DFT results

When Cu₃SeS₂ in Cmcm is calculated with r2SCAN meta-GGA, the smallest sulfur–sulfur separation d_min is 2.12 Å, the nearest-neighbour Cu–Se distance is 2.23 Å and the nearest-neighbour Cu–S distance is 2.31 Å.
We ran r2SCAN meta-GGA on W₄Mo₃Cr in P4/mmm and found that its interband part of Im ε(ω) at a photon energy of 0.5 eV is 107, its interband part of Im ε(ω) at a photon energy of 0.75 eV is 80, its interband part of Im ε(ω) at a photon energy of 1 eV is 44, its interband part of Im ε(ω) at a photon energy of 1.25 eV is 33, its interband part of Im ε(ω) at a photon energy of 1.5 eV is 29 and its interband part of Im ε(ω) at a photon energy of 2 eV is 23.
We ran r²SCAN+rVV10 on V₂CSe₂ in R-3m and found that its 450 nm reflectance is 47 %, its 550 nm reflectance is 47 %, its 633 nm reflectance is 45 % and its 650 nm reflectance is 45 %.
When MgFeV(P₂O₇)₂ in P1 is calculated with r²SCAN+U, the saturation magnetization is 0.14 T.
When C₈H₁₁Cl₃CuN₄O₃ in P-1 is calculated with r²SCAN+rVV10, the local magnetic moment on Cu is 0.60 μ_B.
When Fe₃Ni₂ in P4/mmm is calculated with r2SCAN meta-GGA, the logarithmic volume derivative of the magnetic moment is 0.57 and the bulk modulus is 187 GPa. When Fe0.60Ni0.40 (alloy, Fm-3m) is measured, the bulk modulus is 129 GPa (paramagnetic-state modulus).
We ran r2SCAN meta-GGA on Sr₂MnPt₃Sb₄ in P-4m2 and found that its nearest-neighbour Pt–Sb distance is 2.67 Å, its nearest-neighbour Mn–Sb distance is 2.75 Å and its nearest-neighbour Sr–Sb distance is 3.51 Å.
When Li₂SrYF₈ in I-4 is calculated with r2SCAN meta-GGA, the plasma frequency is 0.60 eV, the Fermi-surface rms average of vF is 0.42 ×10⁵ m/s, the ρ·λ is 61.0 ×10⁻¹⁶ Ω m², the smallest principal plasma frequency is 0.34 eV, the maximum plasma frequency is 0.70 eV and the ρ0λ along the best axis is 45.9 ×10⁻¹⁶ Ω m².
When trititanium pentoxide (Ti₃O₅) in P1 is calculated with r²SCAN+U, the mh* (18° from b*) is 7.3 m_0 and the valence-band hole effective mass at an angle of 17° to a is 45 m_0.
When C12H9F6N4P in P21 is calculated with r²SCAN+rVV10, the electric field gradient Vzz at P is -0.55 ×10²¹ V/m² and the (Vxx − Vyy)/Vzz at the P site is 0.35.
We ran r2SCAN meta-GGA on Tl3As2F9 in P-3m1 and found that its electron band mass is 0.94 m_0.
We ran r2SCAN meta-GGA on K₂UZrO₆ in Fm-3m and found that its 4d-projected electron count per Zr site in the occupied bands is 1.7, its occupied Zr 4d band center relative to the valence band maximum is -2.71 eV, its 2p-projected electron count per O site in the occupied bands is 4.8 and its occupied O 2p band center relative to the valence band maximum is -1.75 eV.